First-principles data

Formula	Space group	System	observed	Method	Remark	Result
tetragonal Sc2FePd	P4/mmm	-	-	hybrid DFT (HSE06)	-	theoretical band-gap energy 0.00 eV
monoclinic InGa5Te3Se3	Cm	-	-	rVV10	-	lowest optical-branch frequency at the BZ center (negative for an imaginary mode) 40.59 1/cm
hexagonal RbCdP	P63/mmc	using the KCdP cell parameters	-	hybrid DFT (HSE06)	-	lowest optical-branch frequency at the BZ center (negative for an imaginary mode) 55.20 1/cm
monoclinic CoPtSe4	P2/m	-	-	rVV10	without LO-TO splitting	highest phonon wavenumber at q = 0 (without LO–TO splitting) 254 1/cm
Al2ZrO5	Cmcm	-1% biaxial strain in the (001) plane	-	DFT (PBEsol)	without LO-TO splitting	highest phonon wavenumber at q = 0 (without LO–TO splitting) 846 1/cm
rhombohedral Ba3Mg3Sb2AsH3	R3	-	-	LAK	-	theoretical smallest direct gap 2.598 eV
rhombohedral Lu6WS12	R-3	-	-	DFT (PBEsol)	-	formation enthalpy -1.63 eV atom⁻¹
SnVAsO6	P312	-	-	TASK	not the ground state	mean density of states in a window of roughly ±0.2 eV centred on EF 0.193 states/eV per atom; spin polarisation near the Fermi level 98.38 %; maximum site-projected spin moment 1.879 μ_B
monoclinic ordered CuIn0.5Al0.5O2	C2/m	-	-	r2SCAN+rVV10	-	volume 11.7 A^3/atom
tetragonal WPt4	I4/m	-	-	HSE03	-	theoretical band-gap energy 0.00 eV
rhombohedral ordered Ga0.4Al0.6P0.6Sb0.4	R3m	-	-	hybrid DFT (HSE06)	-	theoretical smallest direct gap 0.503 eV; mh* (harmonic average over directions) 0.225 m₀
orthorhombic YPd	Cmcm	uniaxial [010] strain of +1.2%	-	WC	-	theoretical band-gap energy 0.00 eV
cubic LaAlH6	Fm-3m	-	-	DFT (r2SCAN)	-	formation enthalpy -0.15 eV atom⁻¹
trigonal SbS	P-3m1	+1.5% [11-20]/[0001] shear strain	-	vdW-DF-C09	-	E_strained − E_unstrained 0.622 meV per atom; shearing stress (τ) 0.558 GPa
monoclinic InGaSTe2	Cc	-	-	DFT (r2SCAN)	-	mh* (harmonic average over directions) 0.416 m₀; ω_max(Γ) of the simulation cell 368.7 1/cm; energy relative to the composition-weighted average of Ga2STe2 and In2STe2 in their Cc forms 1.244 meV per atom
orthorhombic Al2NP	Pmc21	under 4 GPa	-	DFT (PBEsol)	-	volume 14.3 A^3/atom
tetragonal BaScAu2	P4/mmm	-	-	hybrid DFT (HSE06)	-	lowest optical-branch frequency at the BZ center (negative for an imaginary mode) 58.26 1/cm
monoclinic ordered Cs0.5K0.5GeF3	Pm	-	-	hybrid DFT (HSE06)	-	volume 21.9 A^3/atom
tetragonal Ni2Si	P4/nmm	-	Ni2Si (Pnma): band gap = 0 eV (metallic, no gap)	hybrid DFT (HSE06)	-	theoretical band-gap energy 0.00 eV
rhombohedral GaAl4As3Bi2	R3m	-	-	DFT (PBEsol)	-	formation enthalpy -0.15 eV atom⁻¹
cubic NbNi5	F-43m	-	-	DFT (r2SCAN)	without LO-TO splitting	highest phonon wavenumber at q = 0 (without LO–TO splitting) 453 1/cm
Hf3Se5Te	R3	-	-	rVV10	-	bulk modulus B0 33 GPa
InPd5As	P4/mmm	-	-	MACE-MPA-0 (machine-learned potential)	-	lowest optical-branch frequency at the BZ center (negative for an imaginary mode) 79.73 1/cm
rhombohedral KTlPb2Br6	R3	-	-	hybrid DFT (HSE06)	-	volume 39.2 A^3/atom